DFT results

Within r2SCAN, Y7Ir2S2 (Imm2) is found to have an ε1 at 633 nm of 1.5 and an imaginary part of the dielectric constant at a wavelength of 633 nm of 12. CaCu2Ga2 intermetallic (P4/nmm) was studied in r2SCAN, where its ε1 at 633 nm equals -17 and its imaginary part of the dielectric constant at a wavelength of 633 nm equals 16.